Computed values

rev-vdW-DF2 run on O/Ru(0001), least strongly bound atom of the O adlayer (15.7 nm⁻², 9 per cell), lowest-energy site, other adatoms remaining on the surface finished: maximum displacement of a substrate atom due to all O atoms in the supercell = 0.12 angstrom, total strain energy of the substrate in the simulation cell, arising from all its O atoms = 0.86 eV
rev-vdW-DF2 run on adsorbed O atom on CoAl(110) with mixed Al–Co termination, least strongly bound atom of the O adlayer (4.4 nm⁻², 3 per cell), lowest-energy site, other adatoms remaining on the surface finished: maximum displacement of a substrate atom due to all O atoms in the supercell = 0.33 angstrom, total strain energy of the substrate in the simulation cell, arising from all its O atoms = 0.88 eV
rev-vdW-DF2 run on the transition state for diffusion of Cl into the Si-terminated TaSi2(10-12) surface, 1.0 Cl atoms/nm², between its most stable site on the surface and that up to 2.15 Å deep (remark: the saddle leads to a state with a displaced host atom) finished: largest host-lattice atomic displacement u_max = 2.56 angstrom, E_strain(host) = 6.03 eV
rev-vdW-DF2 run on ferromagnetic Ni(111) with subsurface interstitial C, areal carbon concentration 2.1 nm⁻², lowest-energy configuration with the atom 2.15–4.3 Å below the surface finished: largest host-lattice atomic displacement u_max = 0.14 angstrom, E_strain(host) = 0.41 eV
rev-vdW-DF2 run on adsorbed P atom on CoSi2(110) with mixed Co–Si termination, 1.2 P/nm², most stable site finished: largest host-lattice atomic displacement u_max = 0.23 angstrom, E_strain(host) = 0.21 eV
rev-vdW-DF2 run on atomic F on the Ni-terminated δ-Ni2Si(100) surface, axes b < a < c, the most weakly bound atom of an adsorbed layer of 5.7 F atoms/nm² (3 per cell), with the others left on the surface, most stable site finished: maximum displacement of a substrate atom due to all F atoms in the supercell = 0.82 angstrom, total strain energy of the substrate in the simulation cell, arising from all its F atoms = 0.72 eV
rev-vdW-DF2 run on subsurface interstitial O under the Si/Ti-terminated Ti5Si3(0001) surface, the most weakly bound atom of an adsorbed layer of 4.2 O atoms/nm² (2 per cell), with the others left on the surface, most stable site up to 2.15 Å deep finished: maximum displacement of a substrate atom due to all O atoms in the supercell = 0.24 angstrom, total strain energy of the substrate in the simulation cell, arising from all its O atoms = 0.54 eV
rev-vdW-DF2 run on F_ad on PtSi(011) (Si termination), axes b < a < c, the most weakly bound atom of an adsorbed layer of 10.1 F atoms/nm² (8 per cell), with the others left on the surface, most stable site (remark: the layer reconstructs the surface, and other reconstructions may be lower; metastable, as a structure with a displaced host atom lies lower) finished: maximum displacement of a substrate atom due to all F atoms in the supercell = 2.04 angstrom, total strain energy of the substrate in the simulation cell, arising from all its F atoms = 2.86 eV